Computed values

We ran PBE0-D3(BJ)/SMD//B3LYP-D4 on the aqueous cleavage of the Si-C bond of Si(OH)3-CH2Cl (a cluster model of a low-k film, as made or after a plasma) by OH⁻ (3 further explicit waters, etchant at 1 mol/L, associative path) (remark: this method missed its lab check; the change with temperature is unreliable) and found that its log10 of the per-bond transition state theory rate in s⁻¹ at 80 °C in 1 M etchant is -2.1.
When HBr-mediated In–N bond scission in the InN model cluster InCl2(H2O)-NH2 in water (3 further explicit waters, etchant at 1 mol/L, its parts already together, a path on which the metal first binds the new group) is calculated with LC-ωPBE-D3(BJ)/SMD//B3LYP-D4 (remark: this method missed its lab check; the change with temperature is unreliable; the metal has fewer neighbors than in many solids, so may react far more easily than its film; the metal may hold too few waters; ωB97M-V's barriers on metals are below measured ones), the log10 of the Eyring rate constant per bond (s⁻¹) at 80 °C and 1 M preassociated etchant is 5.0.
When Si-Si bond cleavage in Si(SiH3)2(OH)-SiH3 (a cluster model of silicon) by F⁻ in aqueous solution (no further explicit waters, etchant at 1 mol/L, associative path) is calculated with ωB97M-V/C-PCM//B3LYP-D4 (remark: this method missed its lab check; the change with temperature is unreliable; with so few waters the separated reactants lie too high, so the etchant seems too reactive), the log10 of the per-bond transition state theory rate in s⁻¹ at 80 °C in 1 M etchant is 8.9.
When the aqueous cleavage of the Si-Ge bond of SiF3-GeH3 (a cluster model of SiGe) by water (3 further explicit waters, in pure water, associative path) is calculated with ωB97M-V/C-PCM//B3LYP-D4 (remark: this method missed its lab check; the change with temperature is unreliable; ωB97M-V's barriers for Ge and SiGe are far above those from measured etch rates), the log₁₀(k_TST/s⁻¹) per bond (pure H₂O, 80 °C) is -1.1 and the log₁₀(k_TST/s⁻¹) per bond (pure H₂O, 160 °C) is 0.0.
We ran PBE0-D3(BJ)/SMD//B3LYP-D4 on the Si–C cleavage reaction of Si(CH2SiH3)F2-CH2SiH3 (a cluster modeling SiC or SiCO) with HF in water (3 further explicit waters, etchant at 1 mol/L, associative path) (remark: this method missed its lab check; the change with temperature is unreliable) and found that its log10 of the per-bond transition state theory rate in s⁻¹ at 80 °C in 1 M etchant is -11.7.
When the aqueous oxidation of the Si-Si bond of SiH3-SiH3 (a cluster model of silicon) by H2O2 with F⁻ (3 further explicit waters, etchant at 1 mol/L, its parts already together, multistep oxidation) is calculated with ωB97M-V/C-PCM//B3LYP-D4 (remark: this method missed its lab check; the change with temperature is unreliable), the log10 of the Eyring rate constant per bond (s⁻¹) at 80 °C and 1 M preassociated etchant is -2.7.
When the aqueous acid etch step on an oxidized Ge nitride surface (cluster Ge(OH)3-NHGe(OH)3, Ge-N bond hydrolyzed with H3O⁺) (3 further explicit waters, etchant at 1 mol/L, associative path) is calculated with ωB97M-V/C-PCM//B3LYP-D4 (remark: this method missed its lab check; the change with temperature is unreliable; a lower path may exist), the log10 of the per-bond transition state theory rate in s⁻¹ at 80 °C in 1 M etchant is 4.8 and the log10 of the per-bond transition state theory rate in s⁻¹ at 160 °C in 1 M etchant is 4.0.
When the aqueous cleavage of the Si-O bond of SiF2-O in the ring SiF2O(SiH2O)3 (a cluster model of SiO2) by acid hydrolysis with H3O⁺ (3 further explicit waters, etchant at 1 mol/L, associative path) is calculated with ωB97M-V/C-PCM//B3LYP-D4 (remark: this method missed its lab check; the change with temperature is unreliable; probably too high, as the hydronium must stay beside the bond), the log10 of the per-bond transition state theory rate in s⁻¹ at 80 °C in 1 M etchant is -4.7 and the log10 of the per-bond transition state theory rate in s⁻¹ at 160 °C in 1 M etchant is -3.6.